Simulation summary

ZnSnO3, two-dimensional structure, two layers, parallel, O over O | rev-vdW-DF2 | binding energy per unit area between the two layers 0.165 J m⁻²
CaCe3Se4 [Cmmm] | PBEsol+SOC | average DOS within approximately ±0.4 eV of the Fermi level 2.762 states/eV per atom | max. atomic spin moment ms 0.850 Bohr magnetons | magnitude of the largest atomic orbital magnetic moment 0.798 Bohr magnetons
ordered RhAl0.5In0.5 [R-3m], 2 + 2 superlattice | PBEsol | ΔEf -0.7 eV atom⁻¹
V3Mo3Si2 [R32], 1 + 1 superlattice | r²SCAN+SOC | average volume per atom 14 Å3/atom